[HSE06 hybrid DFT] CrNi3Mo4B4 (#39) (remark: doubtful: it includes the strain energy of another functional's geometry): formation energy = -0.10 eV per atom